[r2SCAN ΔSCF] low-density a-InGaZnO4 (ρ = 5.24 g/cm³), In atom (with a share of the trapped electrons; neighbours O at 2.06, 2.18 and 2.19 Å; nearest metal Zn at 2.63 Å; 1.86 Å from the defect) at an O vacancy (charge 0; the missing O was bonded to 1 In and 3 Zn; nearest metals Zn at 1.8 Å, In at 1.9 Å, Zn at 2.3 Å and Zn at 2.7 Å) (remark: not checked against measurements; a learned potential made the glass): In 3d binding energy relative to the average for indium in the defect-free film = -0.51 eV
[r2SCAN ΔSCF] amorphous In2O3, In atom (with a share of the trapped electrons; neighbours O at 2.18, 2.19, 2.20 and 2.23 Å; nearest metal In at 2.86 Å; 1.82 Å from the defect) at an O vacancy (charge 0; the missing O was bonded to 3 In; nearest metals In at 1.8 Å, In at 1.8 Å, In at 2.5 Å, In at 3.4 Å and In at 3.7 Å) (remark: not checked against measurements; a learned potential made the glass): In 3d binding energy relative to the average for indium in the defect-free film = 0.21 eV